{"formula": "tetragonal Ta-Nb-W compound Ta₄NbW₅", "sg": "P4/mmm", "xc": "GGA-PBEsol", "density of states within about 0.2 eV of the Fermi level [states/eV per atom]": 0.678, "shear modulus (Hill average) [GPa]": 80.89, "Young's modulus (Hill average) [GPa]": 220.0, "elastic constant C11 [GPa]": 385.1, "elastic constant C12 [GPa]": 195.8, "elastic constant C13 [GPa]": 201.2}
{"formula": "RuPtGeSi", "sg": "Pmc21", "xc": "GGA-PBEsol", "density of states within about 0.2 eV of the Fermi level [states/eV per atom]": 0.128, "shear modulus (Hill average) [GPa]": 92.41, "Young's modulus (Hill average) [GPa]": 239.9, "Poisson's ratio (Hill average)": 0.298, "longitudinal speed of sound in a polycrystal [km/s]": 5.340, "transverse speed of sound in a polycrystal [km/s]": 2.864}